Calculated properties

When the (110) surface of Pr2PdGa7 [P-4m2, no. 115] is calculated with r2SCAN, the surface energy γ is 0.97 J/m^2. We ran r2SCAN on Fe2CoAl [P4/nmm, no. 129] and found that its E_form is -0.26 eV/atom. When Zn2GeO4 [R-3, no. 148] is calculated with r2SCAN, from the elastic constants, the v_L (polycrystal) is 5.83 km/s, the transverse elastic wave velocity v_t of the polycrystalline material is 2.50 km/s and the θ_D from the elastic constants C_ij is 349 K. When the (101) surface of Y2Rh3Ga5 [Ibam, no. 72] is calculated with r2SCAN, the surface energy γ is 1.34 J/m^2.